Simulation summary

Br|Si5|Br at +2.1% strain with 4×10¹² holes per cm² was studied in LDA (rigid bands), where its Stark-effect gap shift ΔEg equals -89 meV, its V_gate equals -1.32 V and its CET equals 1.71 nm. CaCoN [P42/mmc] was studied in r2SCAN+rVV10, where its magnetization M equals 0.00 μB per atom. Within HSE06+D3, cadmium dichloride (CdCl2) [R-3m, no. 166] is found to have a magnetization M of 0.00 μB per atom. The (331) surface of FeSi2 [Fm-3m] was studied in PBE (remark: perhaps lowered by a distortion), where its γ_surf equals 1.41 J/m². Within r2SCAN, ZrPtGe [F-43m, no. 216] is found to have an ε∞ (r2SCAN) of 15.72. 4 µm of 4H-Al3GaN4, doped to 2e15 cm⁻³ was studied in Band-to-band tunnelling model with HSE06 gap and PBE momentum matrix elements, where its base-10 logarithm of the tunnel current density at breakdown equals -12.4 A/cm². La2Ir3Al3 [P4/nmm, no. 129] was studied in r2SCAN, where its ΔHf equals -0.93 eV/atom. Within PET-MAD corrected by r2SCAN, by classical dynamics, BaCu5S4 [Cm, no. 8] (element: Cu, temperature: 600, vacancies: 0) is found to have an Arrhenius activation energy of copper diffusivity in the pristine bulk crystal from MD simulations using a DFT-corrected machine-learning potential of 0.28 eV. Within HSE06, SbAsO4 [P21/m] is found to have a theoretical VBM–CBM gap of 4.70 eV. Within r2SCAN, Na3Y2Th [P-3m1, no. 164] is found to have a ρ of 3.85 g/cm3 and an atomisation energy per atom of 2.82 eV/atom. Within r2SCAN, ZrAu2Zn [Fm-3m, no. 225] is found to have a ρ of 12.86 g/cm3, a signed distance to the hull of all other phases (positive above) of -2 meV/atom, an atomisation energy per atom of 4.01 eV/atom and a density of states at the Fermi energy of 0.38 per eV per atom. Within r2SCAN+rVV10, Tl3SbO3 [P2_1/c, no. 14] is found to have a ΔHf of -0.99 eV/atom. Within vdW-DF-cx, BaHgI [P-3m1, no. 164] (no spin) is found to have a volume of 40.6 Å³ per atom. Within r2SCAN, ScPt2B2C [I4/mmm, no. 139] is found to have a ΔHf of -0.53 eV/atom. Ag2ZnCl4 [Fd-3m, no. 227] was studied in PBEsol, Reuss's bound at 300 K, where its PBEsol-calculated K_Reuss at room temperature equals 47 GPa. Within r2SCAN, rocksaline MgMoN2 is found to have a shear modulus of elasticity of 202 GPa and a Young's modulus E of 483 GPa. Within r2SCAN+rVV10, Ca2ZnBi2 [Cmc2_1, no. 36] is found to have a ρ of 6.42 g/cm3, a signed distance to the hull of all other phases (positive above) of 8 meV/atom and an atomisation energy per atom of 3.03 eV/atom. delta′-niobium(III) nitride was studied in PBE, where its ΔHf equals -1.11 eV/atom. Measurements on NbN (phase not stated) find a formation enthalpy of -246.7 kJ/mol (298 K). Within PBE, the (0001) face of CsPt2Cd [P6_3/mmc, no. 194] is found to have a vacuum work function of 1.53 eV. B2SeS [P3m1, no. 156] was studied in optB88-vdW, where its magnetization M equals 0.00 μB per atom. Within r2SCAN, the (112) face of LaPd2B2C [I4/mmm, no. 139] is found to have a vacuum work function of 3.64 eV. Within r2SCAN+rVV10, TlGaO2 [R32] is found to have a ΔHf of -1.61 eV/atom. Within BEEF-vdW, Mg2Zr3 [P-3m1, no. 164] is found to have a theoretical VBM–CBM gap of 0.00 eV. Within PET-MAD, the (210) face of YRuIn [Pnma, no. 62] is found to have a non-dissociative CH4 adsorption energy for structures optimised and evaluated with a machine-learning interatomic potential of -0.29 eV and a CH4 dissociation final-state energy EFS (adjacent fragments, ML potential energies and geometries) of -0.61 eV.